{"formula": "IrRh8(001) surface", "sg": "I4/mmm", "case": "7.6 Å thick film", "xc": "r2SCAN+D3(BJ)+SOC", "density of states within about 0.2 eV of the Fermi level [states/eV per atom]": 1.779}
{"formula": "CGe5Si2", "sg": "Pm", "case": "aluminum substitutional on germanium (site 4 of 5), x_Al = 10%", "xc": "r2SCAN+D3(BJ)-ATM", "density of states within about 0.4 eV of the Fermi level [states/eV per atom]": 0.171}